[DFT-r2SCAN] CoNiSi₄ (cobalt nickel silicide) in P4/mmm, No. 123: intrinsic resistivity at 300 K = 6.4 micro-ohm cm
[DFT-r2SCAN] LiMgRhAl intermetallic in F-43m, No. 216: crystal density = 4.61 g cm⁻³, energy relative to competing phases = 48 meV atom⁻¹, cohesion energy = 3.64 eV atom⁻¹, total density of states (TDOS) at EF = 0.37 per eV per atom
[r2SCAN, with a core hole] BiTe3 in R-3m, element: Te: mean EB(Te 3d5/2) with the core hole included = 572.47 eV, largest Te 3d5/2 core-level shift between any two sites = 1.77 eV
[DFT-r2SCAN] Na₂Au intermetallic in Fddd, No. 70: formation energy per atom = -0.28 eV atom⁻¹